Computed values

r2SCANh run on Ra4TiO6 (space group I4/mmm) finished: magnetic moment per atom = 0.00 μB/atom
r2SCAN run on monoclinic N4Si2Ti (space group P2_1/m, monoclinic) finished: magnetic moment per atom = 0.00 μB/atom